First-principles data

- KTbS2 (R-3m): PBE0 (remark: doubtful) computed widest gap near the Fermi level 3.719 eV
- AcPtI, Br substituting for I in a sheet, 12.5% Br: r2SCAN meta-GGA computed widest gap near the Fermi level 1.032 eV, computed gap between filled and empty levels 1.032 eV